Formula  Symmetry  Case  Theory  E_vac − E_VBM [eV]
Y6OsI10  P-1, no. 2  (0 1 0) surface plane, outermost layer I, subsurface I and YI, from the bulk band edges  r2SCAN+rVV10  4.1
ZrSnF6  P2/c  (011) surface, ending in F over F and ZrF, from the bulk band edges  HSE06  8.0
InGa2Cl7  Pna2_1, no. 33  (1 0 0) surface plane, outermost layer Cl, subsurface Cl, Cl and InGa, from the bulk band edges  HSE06  7.3
MgCo2S4  Fd-3m, no. 227  (1 0 0) surface plane, outermost layer half a plane of Mg, subsurface 2 S, from the bulk band edges  r2SCAN  6.3